Simulation summary

## isolated Ti(ads) on biaxially strained Ru(0001) (ε = −1.5%, compressive)
RPBE results
remark: not checked against measurements
hopping diffusion barrier in the easiest direction: 0.350 eV

## GaAlAs2 (P-4m2) doped with beryllium to 6.8×10²⁰ cm⁻³ (6.25% of the gallium sites), ordered alloy, periodic array of neutral dopants, at the undoped r2SCAN lattice, no spin-orbit coupling
HSE06 on r²SCAN geometries results
remark: not checked against measurements
band velocity relative to the undoped band's (corrected for the array's band folding, at the Fermi surface): 1
spectral weight kept by the unfolded band (at the Fermi surface): 99 %
share of the band on Be (at the Fermi surface): 0.8 %
share of the band on the replaced atom before doping (at the Fermi surface): 0.9 %

## reaction PtF6* → PtF5* + F* on Si-terminated PtSi(011) (axes b < a < c) precovered with 3.8 CH3 per nm², 1.58 nm² cell
r²SCAN+rVV10//rev-vdW-DF2 results
remark: the same calculation in rev-vdW-DF2 missed its lab check on clean surfaces' barriers; an adsorbed state may be short-lived; it may split as it lands; no saddle, as the path falls straight to the products; further bonds break past the saddle; the top lies below the separated reactants or products
energy of the proposed path's top above the adsorbed reactant: -0.14 eV

## elementary step SiH2Cl2* → SiH2Cl* + Cl* on the Co/Si-terminated CoSi(100) surface precovered by 3.2 Me-amd nm⁻², 1.56 nm² cell, Me-amd: N,N'-dimethylacetamidinate
r²SCAN+rVV10//rev-vdW-DF2 results
remark: the same calculation in rev-vdW-DF2 missed its lab check on clean surfaces' barriers; it may split as it lands; the layer has a lower arrangement that the search missed; the slab's lower magnetic state isn't used
activation barrier from the adsorbed reactant: 0.21 eV

## HfO2/SiO2 gate stack on Si(110), O atom (bonded to 3 Hf at 1.99 to 2.05 Å; 2.8 Å from the defect's centre; 1.5 Å into the amorphous HfO2 from the SiO2/HfO2 interface nearest the channel's upper face) at an O vacancy (charge 0; 0.9 Å into the amorphous HfO2 from the SiO2/HfO2 interface nearest the channel's upper face) in a stack
HSE06 results
remark: one small model of the interface
intrinsic-atomic-orbital (IAO) charge of O (ground state): -0.70 e

## bond scission in Si2Cl6* yielding SiCl2SiCl3* + Cl* on Si-terminated Mo3Si(110) after adsorption of an additional 8.9 Si atoms nm⁻², 1.35 nm² cell
rev-vdW-DF2 results
remark: the saddle is mainly another motion than the bond's breaking
Si-Cl distance in the transition state (breaking bond): 2.15 Å
magnitude of the transition state's imaginary frequency (rigid slab): 56 cm-1
net Bader charge on the adsorbate in the transition state: -0.35 e
zero-point correction to the forward barrier: -0.02 eV

## amorphous InGaZnO_x (In/Ga/Zn molar ratio 3/2/1), O atom (bonded to 1 In, 2 Ga and 1 Zn; 3.29 Å from the defect) at interstitial H (charge +1; as a hydroxyl; nearest metals In at 2.4 Å, In at 2.6 Å, Ga at 3.0 Å, In at 3.1 Å and In at 3.3 Å)
LAK on r²SCAN geometries results
remark: such values missed their lab check; a learned potential made the glass
quadrupole coupling C_Q of ¹⁷O: 3.52 MHz

## IrF6 on Al/Ir-terminated IrAl(110) with 15.6 preadsorbed Ir atoms per nm², 1.02 nm² cell
RPBE//rev-vdW-DF2 results
remark: the same calculation in rev-vdW-DF2 missed its lab check on clean surfaces
adsorption energy (negative if bound): -1.49 eV

## W adatom on the Si/W-terminated (110) surface of C11b WSi2, ideal cut
r²SCAN + transition-state theory with r²SCAN vibrations results
remark: this method missed its lab check on pure metals' adatoms; its lowest form is W on Si's site plus Si adatom; uses lower magnetic states in which it wasn't relaxed; this ideal face wouldn't be stable in equilibrium
log10 of the defect's own diffusion coefficient in cm²/s at 300 °C (across [-110]): -22.5

## SrO-terminated tetragonal SrTiO3(001), initially clean, with 7.4 HBr nm⁻² adsorbed, 1.21 nm² cell
HSE06//r²SCAN+rVV10 results
remark: a rebuilt layer, which a real surface needn't reach
highest occupied level of the slab's upper half (relative to vacuum): -7.79 eV
lowest unoccupied level of the slab's upper half (relative to vacuum): -4.59 eV

## step in which adsorbed CH3C(O)CHCCCH and adsorbed O react to give adsorbed CH2C(O)CHCCCH and adsorbed OH on Rh(100)
RPBE//rev-vdW-DF2 results
activation barrier from the separately adsorbed reactants: 0.97 eV

## the gas-phase oxidative addition Mo(CH2CHCHCH2)2 + NH3 → MoH(CH2CHCHCH2)2(NH2)
PW6B95-D3(BJ)//ωB97X-D3(BJ) results
remark: the same calculation in ωB97M-V missed its lab check on activation energies
activation enthalpy at 298 K (from separated reactants, singlet path): 8.7 kJ/mol

## TaP(001) in #109, NbAs-type structure, 17.1 Å slab, relaxed in the 1×1 cell, cut between atomic planes 1.90 Å apart, with Ta outermost on one side and P on the other, on the side cut with Ta outermost, for the Ta atom 0.92 Å below the outermost atom
r2SCAN results
remark: r2SCAN probably overstates the clean faces' magnetism; the clean faces are a reconstruction, which may need heat to form
outward displacement from the bulk site: -1.12 Å
lateral displacement from the bulk site: 1.66 Å
Bader charge: 1.15 e
shortest Ta-P distance: 2.524 Å

## clean m-HfO2(001), surface O atom (bonded to 3 Hf; 2.7 Å below the adsorbate-free surface's top heavy atom; one of 2 alike) beside intact adsorbed CHF3, coverage 0.95 per nm²
PBEsol ΔSCF on r²SCAN+rVV10 geometries results
remark: its lab check passed, but had no case like this; the surface is metastable, as it has a lower form; a bond of the surface opens
core-level O 1s binding energy (from the vacuum level of the adsorbate-free surface, calibrated to one measured line): 536.11 eV
core-level O 1s binding-energy shift (relative to the substrate's own line): -0.07 eV

## Cl on O's site in amorphous In-Zn oxide (In:Zn = 2:1), at an O site originally bonded to Zn at 1.96 Å, Zn at 2.04 Å, In at 2.13 Å, In at 2.20 Å
r2SCAN results
remark: a learned potential made the glass; not checked against measurements; one site in one model
Fermi level, counted upwards from the conduction band minimum, at which the ion takes two electrons and parts into a neutral O vacancy and a distant ion (charge +1): 0.96 eV

## bare Ta(110), C atom (in C2H5; bonded to 3 H and C, and to Ta of the surface) of reacted ZnEt2 (split into C2H5Zn (on Ta) and C2H5 (on Ta)), coverage 0.81 per nm²
r²SCAN ΔSCF on r²SCAN+rVV10 geometries results
remark: its lab check passed, but had no case like this; other products may be lower
core-level C 1s binding energy (from the Fermi level, calibrated to one measured line): 284.97 eV